Calculated properties

Calculations on Pd2SnSe3 in P-3m1 with r²SCAN yield an intraband plasma frequency of 3.36 eV, a vF,rms of 3.41 ×10⁵ m/s, a ρ0 × λ of 17.4 ×10⁻¹⁶ Ω m², a minimum plasma energy ħω_p of 3.00 eV, a highest plasma frequency ωp in any direction of 3.53 eV and a resistivity–mean free path product along the best axis of 16.0 ×10⁻¹⁶ Ω m². Calculations on ZrCo2SiB in I4mm with r²SCAN yield an intraband plasma frequency of 4.38 eV, a vF,rms of 4.12 ×10⁵ m/s, a ρ0 × λ of 12.3 ×10⁻¹⁶ Ω m², a minimum plasma energy ħω_p of 3.65 eV, a highest plasma frequency ωp in any direction of 5.56 eV and a resistivity–mean free path product along the best axis of 8.77 ×10⁻¹⁶ Ω m². With r²SCAN, we obtain for Ru4CoSc5 in #123 an intraband plasma frequency of 5.45 eV, a vF,rms of 5.51 ×10⁵ m/s, a ρ0 × λ of 10.2 ×10⁻¹⁶ Ω m², a minimum plasma energy ħω_p of 4.07 eV, a highest plasma frequency ωp in any direction of 6.03 eV and a resistivity–mean free path product along the best axis of 8.51 ×10⁻¹⁶ Ω m². Calculations on Ni2Fe in #63 with r²SCAN yield an intraband plasma frequency of 6.44 eV, a vF,rms of 4.17 ×10⁵ m/s, a ρ0 × λ of 6.98 ×10⁻¹⁶ Ω m², a minimum plasma energy ħω_p of 5.75 eV, a highest plasma frequency ωp in any direction of 7.22 eV and a resistivity–mean free path product along the best axis of 4.82 ×10⁻¹⁶ Ω m². With r²SCAN, we obtain for Ru3Sc5 in #193 an intraband plasma frequency of 2.61 eV, a vF,rms of 2.75 ×10⁵ m/s, a ρ0 × λ of 21.4 ×10⁻¹⁶ Ω m², a minimum plasma energy ħω_p of 2.11 eV, a highest plasma frequency ωp in any direction of 3.40 eV and a resistivity–mean free path product along the best axis of 12.2 ×10⁻¹⁶ Ω m². Calculations on Cu2Sr in #12 with r²SCAN yield an intraband plasma frequency of 4.37 eV, a vF,rms of 5.75 ×10⁵ m/s, a ρ0 × λ of 15.7 ×10⁻¹⁶ Ω m², a minimum plasma energy ħω_p of 3.18 eV, a highest plasma frequency ωp in any direction of 4.99 eV and a resistivity–mean free path product along the best axis of 12.6 ×10⁻¹⁶ Ω m². With r²SCAN, we obtain for ordered YPd2In0.5Ga1.5 in #115 an intraband plasma frequency of 4.78 eV, a vF,rms of 5.58 ×10⁵ m/s, a ρ0 × λ of 12.7 ×10⁻¹⁶ Ω m², a minimum plasma energy ħω_p of 3.95 eV, a highest plasma frequency ωp in any direction of 5.15 eV and a resistivity–mean free path product along the best axis of 10.7 ×10⁻¹⁶ Ω m². With r²SCAN, we obtain for La6CN3F2 in C2/m an intraband plasma frequency of 3.90 eV, a vF,rms of 5.78 ×10⁵ m/s, a ρ0 × λ of 19.3 ×10⁻¹⁶ Ω m², a minimum plasma energy ħω_p of 3.70 eV, a highest plasma frequency ωp in any direction of 4.08 eV and a resistivity–mean free path product along the best axis of 18.5 ×10⁻¹⁶ Ω m². With r²SCAN, we obtain for IrRuV2 in #71 an intraband plasma frequency of 3.34 eV, a vF,rms of 3.46 ×10⁵ m/s, a ρ0 × λ of 18.2 ×10⁻¹⁶ Ω m², a minimum plasma energy ħω_p of 2.77 eV, a highest plasma frequency ωp in any direction of 4.05 eV and a resistivity–mean free path product along the best axis of 13.3 ×10⁻¹⁶ Ω m². With r²SCAN, we obtain for Sn2Au in #166 an intraband plasma frequency of 7.43 eV, a vF,rms of 11.3 ×10⁵ m/s, a ρ0 × λ of 10.8 ×10⁻¹⁶ Ω m², a minimum plasma energy ħω_p of 6.49 eV, a highest plasma frequency ωp in any direction of 7.86 eV and a resistivity–mean free path product along the best axis of 9.89 ×10⁻¹⁶ Ω m². With r²SCAN, we obtain for AuSr2Ba in #160 an intraband plasma frequency of 0.53 eV, a vF,rms of 2.37 ×10⁵ m/s, a ρ0 × λ of 524 ×10⁻¹⁶ Ω m², a minimum plasma energy ħω_p of 0.22 eV, a highest plasma frequency ωp in any direction of 0.63 eV and a resistivity–mean free path product along the best axis of 394 ×10⁻¹⁶ Ω m². Calculations on CrNi5Pd2 in I4/mmm with r²SCAN yield an intraband plasma frequency of 4.38 eV, a vF,rms of 2.95 ×10⁵ m/s, a ρ0 × λ of 8.66 ×10⁻¹⁶ Ω m², a minimum plasma energy ħω_p of 3.46 eV, a highest plasma frequency ωp in any direction of 4.78 eV and a resistivity–mean free path product along the best axis of 7.48 ×10⁻¹⁶ Ω m². Calculations on Dy3Sc2S7 in C2/m with r²SCAN yield an intraband plasma frequency of 2.05 eV, a vF,rms of 5.50 ×10⁵ m/s, a ρ0 × λ of 64.6 ×10⁻¹⁶ Ω m², a minimum plasma energy ħω_p of 0.75 eV, a highest plasma frequency ωp in any direction of 3.15 eV and a resistivity–mean free path product along the best axis of 28.2 ×10⁻¹⁶ Ω m². With r²SCAN+rVV10, we obtain for Y8AsTe4S3 in #166 an intraband plasma frequency of 2.87 eV, a vF,rms of 5.49 ×10⁵ m/s, a ρ0 × λ of 35.5 ×10⁻¹⁶ Ω m², a minimum plasma energy ħω_p of 1.72 eV, a highest plasma frequency ωp in any direction of 3.30 eV and a resistivity–mean free path product along the best axis of 27.4 ×10⁻¹⁶ Ω m². With r²SCAN, we obtain for Pt4Pd3V in #139 an intraband plasma frequency of 3.58 eV, a vF,rms of 2.38 ×10⁵ m/s, a ρ0 × λ of 10.8 ×10⁻¹⁶ Ω m², a minimum plasma energy ħω_p of 2.60 eV, a highest plasma frequency ωp in any direction of 3.99 eV and a resistivity–mean free path product along the best axis of 9.21 ×10⁻¹⁶ Ω m². With r²SCAN, we obtain for GaCo2LaN in #63 an intraband plasma frequency of 1.78 eV, a vF,rms of 2.18 ×10⁵ m/s, a ρ0 × λ of 36.1 ×10⁻¹⁶ Ω m², a minimum plasma energy ħω_p of 1.38 eV, a highest plasma frequency ωp in any direction of 2.02 eV and a resistivity–mean free path product along the best axis of 27.0 ×10⁻¹⁶ Ω m². Calculations on Ga6NiSr in #123 with r²SCAN yield an intraband plasma frequency of 5.52 eV, a vF,rms of 9.37 ×10⁵ m/s, a ρ0 × λ of 15.8 ×10⁻¹⁶ Ω m², a minimum plasma energy ħω_p of 3.88 eV, a highest plasma frequency ωp in any direction of 6.18 eV and a resistivity–mean free path product along the best axis of 12.8 ×10⁻¹⁶ Ω m². Calculations on Al9Fe3Si in #194 with r²SCAN yield an intraband plasma frequency of 2.34 eV, a vF,rms of 2.61 ×10⁵ m/s, a ρ0 × λ of 27.1 ×10⁻¹⁶ Ω m², a minimum plasma energy ħω_p of 2.19 eV, a highest plasma frequency ωp in any direction of 2.41 eV and a resistivity–mean free path product along the best axis of 26.9 ×10⁻¹⁶ Ω m². With r²SCAN, we obtain for InAg4Ba5 in #123 an intraband plasma frequency of 3.47 eV, a vF,rms of 4.38 ×10⁵ m/s, a ρ0 × λ of 19.5 ×10⁻¹⁶ Ω m², a minimum plasma energy ħω_p of 2.65 eV, a highest plasma frequency ωp in any direction of 3.81 eV and a resistivity–mean free path product along the best axis of 16.0 ×10⁻¹⁶ Ω m². Calculations on Ga7Zn2Y3 in #65 with r²SCAN yield an intraband plasma frequency of 4.77 eV, a vF,rms of 6.68 ×10⁵ m/s, a ρ0 × λ of 15.3 ×10⁻¹⁶ Ω m², a minimum plasma energy ħω_p of 3.37 eV, a highest plasma frequency ωp in any direction of 5.47 eV and a resistivity–mean free path product along the best axis of 12.4 ×10⁻¹⁶ Ω m². Calculations on Cu5Si in Cm with r²SCAN yield an intraband plasma frequency of 6.45 eV, a vF,rms of 7.90 ×10⁵ m/s, a ρ0 × λ of 9.94 ×10⁻¹⁶ Ω m², a minimum plasma energy ħω_p of 6.08 eV, a highest plasma frequency ωp in any direction of 6.67 eV and a resistivity–mean free path product along the best axis of 8.70 ×10⁻¹⁶ Ω m². Calculations on PtTiCa in #129 with r²SCAN yield an intraband plasma frequency of 3.44 eV, a vF,rms of 3.63 ×10⁵ m/s, a ρ0 × λ of 16.2 ×10⁻¹⁶ Ω m², a minimum plasma energy ħω_p of 1.99 eV, a highest plasma frequency ωp in any direction of 3.98 eV and a resistivity–mean free path product along the best axis of 12.0 ×10⁻¹⁶ Ω m². With r²SCAN, we obtain for Pd2Te in #139 an intraband plasma frequency of 6.69 eV, a vF,rms of 8.04 ×10⁵ m/s, a ρ0 × λ of 8.97 ×10⁻¹⁶ Ω m², a minimum plasma energy ħω_p of 6.51 eV, a highest plasma frequency ωp in any direction of 7.04 eV and a resistivity–mean free path product along the best axis of 8.09 ×10⁻¹⁶ Ω m². Calculations on AuRhCa4 in #15 with r²SCAN yield an intraband plasma frequency of 2.69 eV, a vF,rms of 3.82 ×10⁵ m/s, a ρ0 × λ of 27.6 ×10⁻¹⁶ Ω m², a minimum plasma energy ħω_p of 2.45 eV, a highest plasma frequency ωp in any direction of 3.08 eV and a resistivity–mean free path product along the best axis of 21.5 ×10⁻¹⁶ Ω m². Calculations on Ba2RhZn3 in Fmmm with r²SCAN yield an intraband plasma frequency of 3.55 eV, a vF,rms of 4.08 ×10⁵ m/s, a ρ0 × λ of 18.2 ×10⁻¹⁶ Ω m², a minimum plasma energy ħω_p of 2.60 eV, a highest plasma frequency ωp in any direction of 4.14 eV and a resistivity–mean free path product along the best axis of 14.2 ×10⁻¹⁶ Ω m². Calculations on Bi2AuAgCa2 in #6 with r²SCAN+rVV10 yield an intraband plasma frequency of 0.74 eV, a vF,rms of 3.74 ×10⁵ m/s, a ρ0 × λ of 360 ×10⁻¹⁶ Ω m², a minimum plasma energy ħω_p of 0.68 eV, a highest plasma frequency ωp in any direction of 0.77 eV and a resistivity–mean free path product along the best axis of 335 ×10⁻¹⁶ Ω m². Calculations on CuRh2Mg3 in #65 with r²SCAN yield an intraband plasma frequency of 4.92 eV, a vF,rms of 8.30 ×10⁵ m/s, a ρ0 × λ of 17.6 ×10⁻¹⁶ Ω m², a minimum plasma energy ħω_p of 3.97 eV, a highest plasma frequency ωp in any direction of 5.38 eV and a resistivity–mean free path product along the best axis of 15.2 ×10⁻¹⁶ Ω m². Calculations on GaZn3Ba2 in #69 with r²SCAN yield an intraband plasma frequency of 3.17 eV, a vF,rms of 3.38 ×10⁵ m/s, a ρ0 × λ of 20.7 ×10⁻¹⁶ Ω m², a minimum plasma energy ħω_p of 2.63 eV, a highest plasma frequency ωp in any direction of 3.60 eV and a resistivity–mean free path product along the best axis of 17.1 ×10⁻¹⁶ Ω m². Calculations on Ga9Ni2Sc3 in #71 with r²SCAN yield an intraband plasma frequency of 3.75 eV, a vF,rms of 5.01 ×10⁵ m/s, a ρ0 × λ of 18.7 ×10⁻¹⁶ Ω m², a minimum plasma energy ħω_p of 2.47 eV, a highest plasma frequency ωp in any direction of 4.28 eV and a resistivity–mean free path product along the best axis of 14.7 ×10⁻¹⁶ Ω m². With r²SCAN, we obtain for SnGaIn6 in #2 an intraband plasma frequency of 8.59 eV, a vF,rms of 13.3 ×10⁵ m/s, a ρ0 × λ of 9.27 ×10⁻¹⁶ Ω m², a minimum plasma energy ħω_p of 8.05 eV, a highest plasma frequency ωp in any direction of 9.03 eV and a resistivity–mean free path product along the best axis of 8.42 ×10⁻¹⁶ Ω m². Calculations on AlPdCoTi in #216 with r²SCAN yield an intraband plasma frequency of 2.41 eV, a vF,rms of 2.80 ×10⁵ m/s and a ρ0 × λ of 26.0 ×10⁻¹⁶ Ω m². Calculations on RhBa2N in #123 with r²SCAN+rVV10 yield an intraband plasma frequency of 3.47 eV, a vF,rms of 4.85 ×10⁵ m/s, a ρ0 × λ of 21.0 ×10⁻¹⁶ Ω m², a minimum plasma energy ħω_p of 1.99 eV, a highest plasma frequency ωp in any direction of 5.31 eV and a resistivity–mean free path product along the best axis of 9.87 ×10⁻¹⁶ Ω m².